Calculated properties

hexagonal SnMn$_3$ (#194), Au$_\text{Sn}$, 1 out of 6; DFT-LDA; density of states within about 0.4 eV of the Fermi level 1.235 states/eV per atom; spin polarisation near the Fermi level -32.37 %; net spin moment of the cell 57.48 μB; largest spin moment on one atom 3.145 μB
YFe2GeP (I4mm), neutral Ge-on-P antisite, 25-atom cell; r2SCAN meta-GGA (remark: doubtful: the average over energy may be far from the value at the Fermi level itself, and can even change the other way); density of states within about 0.4 eV of the Fermi level 0.660 states/eV per atom
Ba4SbSe2Br (I4/mmm); LC-ωPBE; calculated widest gap near the Fermi level 5.691 eV; calculated gap between filled and empty levels 5.691 eV
tetragonal intermetallic YCo$_2$Ga$_2$ (100) surface (#139), 4.0 Å thick film; GGA-PBEsol (remark: doubtful); net moment 0.25 μB/atom